supported Pt_4 cluster on a graphene sheet, minimum-energy piled-up or vertical arrangement; r²SCAN+rVV10; shortest Pt-Pt distance in the cluster 2.51 Å; closest contact with a surface C atom 2.22 Å; net Bader charge of the cluster 0.15 e; Hirshfeld net spin population N↑ − N↓ of the cluster 2.0 Bohr magnetons; cluster adhesion energy referenced to the unrelaxed gas-phase cluster in its supported shape (positive means bound) 2.18 eV
a 5-atom Pt cluster on Ru(0001), with a quarter layer of O in hcp hollows (2×2), lowest heaped or upright form; r²SCAN+rVV10 (remark: the slab's magnetism may be an artefact); shortest Pt-Pt distance in the cluster 2.56 Å; closest contact with a surface Ru atom 2.54 Å; net Bader charge of the cluster -0.72 e; Hirshfeld net spin population N↑ − N↓ of the cluster 0.0 Bohr magnetons; cluster adhesion energy referenced to the unrelaxed gas-phase cluster in its supported shape (positive means bound) 11.93 eV